Computed values

ZnEt2 adsorbed on GaN(0001), with H on three in four of the top Ga atoms, non-dissociative adsorption, θ = 0.95 nm⁻²; r2SCAN+rVV10 (remark: partly dissociated, with a bond stretched by over 18%; the slab has an unscreened polarization field; at best metastable, as a reacted form is lower in r2SCAN+rVV10; a bond of the surface opens); shortest bond from adsorbate Zn to surface Ga 2.63 Å; shortest bond from adsorbate C to surface Ga 2.10 Å; shortest bond from adsorbate Zn to surface H 1.66 Å; largest change in Zn-C bond length on adsorption 0.381 Å; largest change in C-H bond length on adsorption 0.018 Å